Computed values

BaSr2MgSi2O8 (space group P-3m1, #164), for T = 300 K by DFT (r2SCAN) => median free path (heat carriers) 4.4 nm, median speed (heat carriers) 2.7 km/s, median lifetime (heat carriers) 2.1 ps